Q: What does PET-OMat-S (machine-learned potential) give for Ca2CrNbO6 [P21/c] (remark: not the ground state)?
A: The volume is 12.0 Å³ per atom.

Task: estimate the PET-OMat-S (machine-learned potential) result for Y4Ni6TlInGe8 [I-42m].
Answer: volume 17.6 Å³ per atom

Q: What does HSE06+D3 give for ZnSnS3 [R-3]?
A: The volume is 21.6 Å³ per atom.

Q: What does r2SCAN give for ScZn2Ga2 [I4/mmm]?
A: The volume is 16.8 Å³ per atom.